Calculated properties

compound	space group	case	theory	remark	result
sapphire (Al2O3)	-	Mg_Al-Cl_O complex, charge +1, spin 1/2, about C1 symmetry, nucleus: Al with 5 O at 1.77 to 2.02 Å and 1 Cl at 2.26 Å, 2.02 Å from the atom with the most spin	HSE06	this charge is never the stable one; the isotropic part lacks core polarization	²⁷Al isotropic hyperfine coupling constant -9.88 MHz; axial part b of the aluminum-27 hyperfine interaction (A∥ = A_iso + 2b) 0.80 MHz
thermal ALD of Ni on Ni(111) from Ni(EtCp)2, then O2, then H2	-	doses: 10 Pa for 2 s then 100 Pa for 10 s then 100 Pa for 10 s, with 5 s purges	a mean-field microkinetic model on r²SCAN+rVV10//rev-vdW-DF2 (worse than guessing on published processes)	this model missed its lab check; the model has no sink for the precursor's carbon, so any that stays limits growth	low-temperature edge of the ALD window for temperatures scanned from 50 to 400 °C 125 °C
a Ge dangling bond (backed by three O) near the interface of GeO2 on Ge(110)	-	2.0 Å into the amorphous GeO2 from interface 2	HSE06	one site in one model; this method missed its lab check	thermodynamic transition level ε(0/-1) relative to the Ge valence band maximum 0.58 eV; CTL (0/-1) depth below the Ge CBM 0.09 eV; E_t − E_v (0/-1), a-GeO2 3.95 eV; thermodynamic transition level (0/-1), energy below the conduction band minimum of amorphous GeO2 1.23 eV
gas-phase ligand-exchange reaction GaF3 + BBr3 → GaBrF2 + BBr2F	-	-	ωB97M-V//ωB97X-D3(BJ)	not checked against measurements	enthalpy of reaction at 298 K -118.2 kJ/mol; ΔG_rxn (100 °C, 1 bar) -124.9 kJ/mol; ΔG_rxn (200 °C, 1 bar) -126.6 kJ/mol; ΔG_rxn (300 °C, 1 bar) -128.3 kJ/mol; ΔG_rxn (400 °C, 1 bar) -129.9 kJ/mol
β-ZrF4(100) with one added ZrF4 unit	-	reaction Zr* + 4 F* + 3 NH3(g) → ZrF(NH2)3(g) + 3 HF(g) at the added Zr atom (originally bonded to 6 F), 1.54 nm² cell	ωB97M-V//r²SCAN+rVV10	r2SCAN+rVV10 missed its lab check on which materials etch	overall energy of reaction per atom etched 5.79 eV
monoclinic HfO2(-111) hydroxylated to 2.3 bridged and 2.3 terminal OH groups/nm²	-	surface Hf atom (bonded to 6 O, and to O of the adsorbate; 1.5 Å below the adsorbate-free surface's top heavy atom) beside the adsorbed product of the step O-ZnEt* + H2O → O-Zn(OH)* + C2H6 (earlier: ZnEt2 binds at O-H and loses Et as C2H6), coverage 0.76 per nm²	HSE06 ΔSCF on r²SCAN+rVV10 geometries	its lab check passed, but had no case like this; its calibration, in a metal, may not carry over; the product may have lower forms; less sure for a transition metal in a compound	binding energy E_b of the hafnium 4f7/2 level with respect to the vacuum level of the surface without adsorbates (calibrated to one measured line) 21.45 eV
parallel bilayer of CdI2-type CaBr2 sliding from AbC AbC to AbC BcA stacking	-	sites lettered from the bottom, anions in capitals	LDA	not checked against measurements; the LDA lacks long-range dispersion	interlayer binding energy (in AbC BcA stacking) 6.88 meV/Å²
normal-density SiO2 continuous random network generated by bond switching	-	one NO molecule, at one cell's bottleneck, in a ring of 7 Si and 7 O atoms, centred 2.37 Å from the nearest atom of the undisturbed glass, closest contact N to O 2.50 Å	PBE0-D3(BJ) on r²SCAN+rVV10 geometries	not checked against measurements; the glass is a bond-switching model; the search can miss sites where the gas takes an electron or reacts; one of the path's saddles is unconfirmed, so the barrier may be too low	permeation activation energy E_P (maximum along the most favorable pathway through the glass, measured from the free gas) 0.42 eV; bottleneck energy of the easiest diffusion path through the glass, relative to the most stable site 0.69 eV
structurally distorted (100)-oriented cubic TaN with a bare surface	-	F atom (bonded to Ta of the surface) of reacted CH3F (split into CH3 (on Ta) and F (on Ta)), coverage 0.65 per nm²	RPBE ΔSCF on r²SCAN+rVV10 geometries	not checked against measurements; the thin slab distorts; the surface is metastable, as it has a lower form; the slab is probably too thin, so it may be 0.4 eV off; other products may be lower	F 1s binding energy shift relative to F bonded to C in gas-phase CH3F (work function of the adsorbate-free surface added) -5.38 eV
aqueous cleavage of the Si-O bond of Si(CH2OH)(OH)2-OSiH3 (a cluster model of a low-k film or a silane's monolayer) by HF with H3O⁺	-	3 further explicit waters, etchant at 1 mol/L, its parts already together, associative path	ωB97M-V/C-PCM//B3LYP-D4	this method missed its lab check	activation free energy at 25 °C (largest rise from the reactants or any earlier minimum) 53.3 kJ/mol; log10 of the reaction rate per bond in 1/s from the Eyring equation at 25 °C with the preassociated etchant complex at 1 M 3.5
Al0.75Sc0.25N with dual cation substitution by Mg (2.08%) and Hf (2.08%) in the layered-hexagonal (h-BN-type) phase, layers held planar	-	stress-free, one quasi-random Al34Sc12HfMgN48 cell	r²SCAN+rVV10	not checked against measurements	ΔE relative to wurtzite 102.0 meV per formula unit
free-standing single-layer graphene	-	one impact of a neutral 50 eV Ar atom, incident at 55° from the normal, on a line that passes 1.92 Å from C at the top and 1.27 Å from C at the top, slab at 0 K	r²SCAN molecular dynamics	not checked against measurements; one trajectory, not a mean	number of ruptured substrate bonds in the final configuration 0.00
the reaction Ti(N(CH3)2)2Cl2(g) + 2 SiHCl3(g) + 2 H2(g) → TiSi2(s) + 2 CH3NCH2(g) + 8 HCl(g)	-	-	ωB97M-V with measured sublimation enthalpies and rev-vdW-DF2's formation energy of the solid	this method missed its lab check	ΔH(298 K) of reaction 7.90 eV
Pt2Si	I4/mmm	free-standing 0.66 nm thick (101) film, 6 atomic layers, both faces Pt-terminated and cut 0.82 Å above the next Si layer, 300 K, current along [1-1-1]	PBEsol + non-self-consistent spin-orbit coupling on rescaled r²SCAN geometries	not checked against measurements	ballistic-limit G/W (chemical potential shift Δμ = -0.2 eV) 3.91 G₀/nm; ballistic-limit G/W (chemical potential shift Δμ = -0.1 eV) 3.99 G₀/nm; ballistic-limit G/W (chemical potential shift Δμ = +0.1 eV) 4.12 G₀/nm; ballistic-limit G/W (chemical potential shift Δμ = +0.2 eV) 4.27 G₀/nm
one Cd atom on a substrate-free 1T-SnS2 single layer with an isolated S vacancy in the upper atomic plane of S	-	where it lands from below	r²SCAN+rVV10	this method missed its lab check	z (mid-plane of the sheet = 0) -2.50 angstrom
pristine silver (111) substrate	-	O atom (in ClMoO2; bonded to Mo, and to Ag of the surface) of the adsorbed product of the step MoO2Cl2 → MoO2Cl* + Cl*, coverage 0.87 per nm²	r²SCAN ΔSCF on r²SCAN+rVV10 geometries	its lab check passed, but had no case like this; the product may have lower forms	E_B(O 1s) (E_F = 0, calibrated to one experimental line) 529.99 eV
perovskite-phase CaTiO3 with Bi occupying 1 of the Ca sites and Sc occupying 1 of the Ti sites in 8 formula units	-	one quasi-random cell, stress-free, space group P1, pseudocubic axes a ≤ b ≤ c	r²SCAN+rVV10	not checked against measurements; the perovskite cell's tilts and polarity may come from its cation order	average bond angle at anions shared by neighboring octahedra 153.0 degrees; maximum deviation from 90° of the angles between lattice vectors 1.2 degrees
rutile TiO2 supercell (16 formula units) with 2 Ga and 1 W substituting for Ti atoms	-	lowest arrangement found, stress-free, space group Fmm2, the ideal rutile cell's axes a ≤ b	PBEsol	not checked against measurements; undoped rutile TiO2 comes out much too soft; includes local shifts around the defects	mean polar displacement Δ_Ti along a 0.000 angstrom; polar displacement parallel to b averaged over titanium sites 0.000 angstrom; polar displacement parallel to c averaged over titanium sites 0.020 angstrom
gaseous MoOCl	-	name: chlorooxomolybdenum	binary-encounter-Bethe (BEB) theory on G0W0 levels//ωB97X-D3(BJ)	not checked against measurements	total electron impact ionisation cross-section at 70 eV 10.0 Å²; total electron impact ionisation cross-section at 100 eV 9.81 Å²; total electron impact ionisation cross-section at 200 eV 7.89 Å²; total electron impact ionisation cross-section at 500 eV 4.69 Å²; total electron impact ionisation cross-section at 1000 eV 2.86 Å²
Ga substituting for Si near the a-SiO2/a-InGaZnO4 interface	-	1.9 Å into the amorphous SiO2 from interface 1, at a site bonded to 4 O	HSE06	one site in one model; this method missed its lab check	vertical trap level E_T − E_V(a-InGaZnO4) for charge 0 → -1 3.01 eV; relaxation energy after the vertical transition from charge 0 to -1 1.44 eV; vertical trap level E_T − E_V(a-InGaZnO4) for charge -1 → 0 0.36 eV; relaxation energy after the vertical transition from charge -1 to 0 1.21 eV; mass-weighted distortion ΔQ (0/-1) 3.9 amu^½ Å
3C-GaP	-	V_Ga-Hf_Ga complex, in the lowest form on its migration path	HSE06	a rival form or path lies close; not checked against measurements	relaxation volume at charge -2, Fermi level at the top of the valence band -6.6 Å3; trace of the relaxation volume tensor for q = -2, E_F at the CBM -0.2 Å3
cubic GaAs	-	V_As-Sn_Ga complex, charge +1, spin 1/2, about Cs symmetry	r²SCAN on HSE06 geometries	this charge is never the stable one	spin population summed over all As atoms 0.36 electrons; spin population summed over all Ga atoms 0.55 electrons; spin population summed over all Sn atoms 0.08 electrons
amorphous InGaZnO_x (In/Ga/Zn molar ratio 1/1/4)	-	O atom (bonded to 2 In and 2 Zn; 2.97 Å from the defect) at an O vacancy holding two H (charge +2; as one H on metal and a hydroxyl; the missing O was bonded to 1 In, 1 Ga and 2 Zn; nearest metals Ga at 1.9 Å, Zn at 2.0 Å, In at 2.6 Å, Ga at 3.3 Å and Zn at 3.5 Å)	LAK on r²SCAN geometries	such values missed their lab check; a learned potential made the glass; the structure isn't a minimum in HSE06	¹⁷O QCC (C_Q) 1.85 MHz
bare Cu2O(111) surface	-	S atom (bonded to H and C, and to Cu of the surface) of intact adsorbed EtSH, coverage 0.81 per nm²	r²SCAN ΔSCF on r²SCAN+rVV10 geometries	not checked against measurements; another termination may be more stable; the surface is metastable, as it has a lower form; less sure, as electrons probably drifted into a level that the hole pulls down	S 2p3/2 binding energy minus that of S attached to H and C in gaseous CH3CH2SH 0.22 eV; final-state (screening) part of the S 2p3/2 shift (relative to S bonded to H and C in gaseous EtSH) -2.25 eV